First-principles data

## SrCaMg4 (P63mc)
PBE results
alloy formation enthalpy from the P63/mmc parent compounds CaMg₂ and SrMg₂: 1.975 meV per atom

## SrCa3Mg8 (P3m1)
PBE results
alloy formation enthalpy from the P63/mmc parent compounds CaMg₂ and SrMg₂: 2.465 meV per atom